Simulation summary

## low-density amorphous structure of InGaZnO₄ at 5.53 grams per cubic centimetre, 12 O atoms (those within 4 Å of the defect) at an O vacancy holding one H (charge +1; as H on metal; the missing O was bonded to 2 In and 1 Zn; nearest metals In at 1.9 Å, In at 2.0 Å, In at 3.2 Å, Zn at 3.4 Å and In at 3.4 Å)
r2SCAN meta-GGA results
remark: not checked against measurements; a learned potential made the glass; includes a lasting rearrangement of the glass; without the cell's charged background, about 0.2 eV higher per unit of positive charge
mean initial-state O 1s binding-energy shift (relative to the same atoms without the defect): -0.12 eV